First-principles data

A freestanding 2.94-nm-thick (110)-oriented thin film of MoSi2 in I4/mmm (13 atomic layers, with 5.6 H atoms/nm² adsorbed in an ordered layer on the top face, 300 K, current along [1-1-1]) was studied in RPBE on rescaled r2SCAN geometries (remark: not checked against measurements), where its G_ball/W (ΔEF = -0.2 eV) equals 8.91 G₀/nm, its G_ball/W (ΔEF = -0.1 eV) equals 7.92 G₀/nm, its G_ball/W (ΔEF = +0.1 eV) equals 8.19 G₀/nm and its G_ball/W (ΔEF = +0.2 eV) equals 8.07 G₀/nm.
A free-standing 1.21 nm thick (010) film of PdSi in Pnma (7 atomic layers, 300 K, current along [001]) was studied in RPBE on rescaled r2SCAN geometries (remark: not checked against measurements), where its G_ball/W (ΔEF = -0.2 eV) equals 4.94 G₀/nm, its G_ball/W (ΔEF = -0.1 eV) equals 5.84 G₀/nm, its G_ball/W (ΔEF = +0.1 eV) equals 6.02 G₀/nm and its G_ball/W (ΔEF = +0.2 eV) equals 5.68 G₀/nm.
Within PBEsol + non-self-consistent spin-orbit coupling on rescaled r2SCAN geometries, a freestanding 0.57-nm-thick (001)-oriented thin film of TaP in I4_1md (4 atomic layers, unlike faces with the top one Ta-terminated, with 9 O atoms/nm² adsorbed in an ordered layer on the top face, 300 K, current along the more conductive in-plane <100> axis) (remark: not checked against measurements) is found to have a G_ball/W (ΔEF = -0.2 eV) of 3.38 G₀/nm, a G_ball/W (ΔEF = -0.1 eV) of 3.87 G₀/nm, a G_ball/W (ΔEF = +0.1 eV) of 4.19 G₀/nm and a G_ball/W (ΔEF = +0.2 eV) of 4.17 G₀/nm.
Within PBEsol + non-self-consistent spin-orbit coupling on rescaled r2SCAN geometries, a freestanding 1.24-nm-thick (100)-oriented thin film of Nb3Al in Pm-3n (9 atomic layers, both faces Al/Nb-terminated, 300 K, current along the more conductive in-plane <100> axis) (remark: not checked against measurements; functionals differ widely on its moments) is found to have a ballistic conductance per unit width G/W of 7.78 G₀/nm, a Sharvin conductance per unit area of 0.491 ×10¹⁵ S/m², a Sharvin conductance per unit area relative to the bulk value of 0.544 and a (σ/τ)/(σ/τ)_bulk at equal constant τ of 0.387.
A freestanding 1.16-nm-thick (111)-oriented thin film of TaC in Fm-3m (9 atomic layers, both faces Ta-terminated, 300 K, current along [1-21]) was studied in DFT (r2SCAN) (remark: not checked against measurements), where its ballistic conductance per unit width G/W equals 6.48 G₀/nm, its Sharvin conductance per unit area equals 0.432 ×10¹⁵ S/m², its Sharvin conductance per unit area relative to the bulk value equals 0.391 and its (σ/τ)/(σ/τ)_bulk at equal constant τ equals 0.173.
A freestanding 1.04-nm-thick (0001)-oriented thin film of Pt2Al3 in P-3m1 (10 atomic layers, both faces Al-terminated and cut 0.97 Å above the next Pt layer, 300 K, current along [11-20]) was studied in PBEsol on rescaled r2SCAN geometries (remark: not checked against measurements), where its G_ball/W (ΔEF = -0.2 eV) equals 7.12 G₀/nm, its G_ball/W (ΔEF = -0.1 eV) equals 6.68 G₀/nm, its G_ball/W (ΔEF = +0.1 eV) equals 5.59 G₀/nm and its G_ball/W (ΔEF = +0.2 eV) equals 5.35 G₀/nm.
Within RPBE on rescaled r2SCAN geometries, a freestanding 1.05-nm-thick (0001)-oriented thin film of VSi2 in P6_222 (5 atomic layers, 300 K, current along [10-10]) (remark: not checked against measurements) is found to have a ballistic conductance per unit width G/W of 4.99 G₀/nm, a Sharvin conductance per unit area of 0.363 ×10¹⁵ S/m², a Sharvin conductance per unit area relative to the bulk value of 0.885, a (σ/τ)/(σ/τ)_bulk at equal constant τ of 0.985 and a relative contribution of the majority spin channel to the total ballistic conductance of 41 %.
A free-standing 3.01 nm thick (0001) film of Ti in P63/mmc (13 atomic layers, 300 K, current along [11-20]) was studied in RPBE on rescaled r2SCAN geometries (remark: not checked against measurements; functionals differ widely on its moments), where its ballistic conductance per unit width G/W equals 23.8 G₀/nm, its Sharvin conductance per unit area equals 0.604 ×10¹⁵ S/m², its Sharvin conductance per unit area relative to the bulk value equals 0.974, its (σ/τ)/(σ/τ)_bulk at equal constant τ equals 0.871 and its relative contribution of the majority spin channel to the total ballistic conductance equals 51 %.
Within PBEsol on rescaled r2SCAN geometries, a freestanding 0.49-nm-thick (0001)-oriented thin film of Ta2N in P-3m1 (3 atomic layers, both faces Ta-terminated and cut 1.26 Å above the next N layer, 300 K, current along [1-100]) (remark: not checked against measurements) is found to have a ballistic conductance per unit width G/W of 5.68 G₀/nm, a Sharvin conductance per unit area of 0.904 ×10¹⁵ S/m², a Sharvin conductance per unit area relative to the bulk value of 1.30 and a (σ/τ)/(σ/τ)_bulk at equal constant τ of 1.22.
A freestanding 0.69-nm-thick (100)-oriented thin film of NbAs in I4_1md (4 atomic layers, with 2.4 F atoms/nm² adsorbed in an ordered layer on the top face, 300 K, current along [001]) was studied in PBEsol + non-self-consistent spin-orbit coupling on rescaled r2SCAN geometries (remark: not checked against measurements; a slightly lower magnetic state may exist), where its ballistic conductance per unit width G/W equals 1.91 G₀/nm, its Sharvin conductance per unit area equals 0.216 ×10¹⁵ S/m², its Sharvin conductance per unit area relative to the bulk value equals 10.7 and its (σ/τ)/(σ/τ)_bulk at equal constant τ equals 9.23.
Within PBEsol on rescaled r2SCAN geometries, a freestanding 0.75-nm-thick (101)-oriented thin film of CuAl2 in I4/mcm (12 atomic layers, both faces Al-terminated and cut 0.34 Å above the next Cu layer, with 4.3 Cl atoms/nm² adsorbed in an ordered layer on the top face, 300 K, current along [1-1-1]) (remark: not checked against measurements) is found to have a ballistic conductance per unit width G/W of 5.64 G₀/nm, a Sharvin conductance per unit area of 0.582 ×10¹⁵ S/m², a Sharvin conductance per unit area relative to the bulk value of 0.592, a (σ/τ)/(σ/τ)_bulk at equal constant τ of 0.297 and a ballistic conductance normalised by that of the bare film for the same transport direction of 0.873.
Within DFT (r2SCAN), a free-standing 4.28 nm thick (010) film of TiSi2 in Cmcm (31 atomic layers, both faces Si-terminated and cut 1.99 Å above the next Ti layer, 300 K, current along [001]) (remark: not checked against measurements) is found to have a G_ball/W (ΔEF = -0.2 eV) of 23.2 G₀/nm, a G_ball/W (ΔEF = -0.1 eV) of 22.7 G₀/nm, a G_ball/W (ΔEF = +0.1 eV) of 22.0 G₀/nm and a G_ball/W (ΔEF = +0.2 eV) of 22.0 G₀/nm.
A free-standing 4.03 nm thick (110) film of OsAl in Pm-3m (19 atomic layers, 300 K, current along [001]) was studied in PBEsol on rescaled r2SCAN geometries (remark: not checked against measurements), where its G_ball/W (ΔEF = -0.2 eV) equals 63.8 G₀/nm, its G_ball/W (ΔEF = -0.1 eV) equals 61.0 G₀/nm, its G_ball/W (ΔEF = +0.1 eV) equals 58.3 G₀/nm and its G_ball/W (ΔEF = +0.2 eV) equals 53.8 G₀/nm.
Within PBEsol on rescaled r2SCAN geometries, a freestanding 3.1-nm-thick (0001)-oriented thin film of Pd2Al3 in P-3m1 (30 atomic layers, both faces Al-terminated and cut 1.02 Å above the next Pd layer, 300 K, current along [1-100]) (remark: not checked against measurements) is found to have a ballistic conductance per unit width G/W of 21.7 G₀/nm, a Sharvin conductance per unit area of 0.545 ×10¹⁵ S/m², a Sharvin conductance per unit area relative to the bulk value of 0.957 and a (σ/τ)/(σ/τ)_bulk at equal constant τ of 0.901.
A freestanding 2.96-nm-thick (101)-oriented thin film of Pt2Si in I4/mmm (27 atomic layers, both faces Pt-terminated and cut 0.82 Å above the next Si layer, 300 K, current along [010]) was studied in RPBE on rescaled r2SCAN geometries (remark: not checked against measurements), where its ballistic conductance per unit width G/W equals 15.4 G₀/nm, its Sharvin conductance per unit area equals 0.397 ×10¹⁵ S/m², its Sharvin conductance per unit area relative to the bulk value equals 0.813 and its (σ/τ)/(σ/τ)_bulk at equal constant τ equals 0.636.
Within RPBE on rescaled r2SCAN geometries, a free-standing 0.85 nm thick (110) film of AuAl2 in Fm-3m (4 atomic layers, 300 K, current along [001]) (remark: not checked against measurements) is found to have a G_ball/W (ΔEF = -0.2 eV) of 8.50 G₀/nm, a G_ball/W (ΔEF = -0.1 eV) of 8.30 G₀/nm, a G_ball/W (ΔEF = +0.1 eV) of 8.30 G₀/nm and a G_ball/W (ΔEF = +0.2 eV) of 7.79 G₀/nm.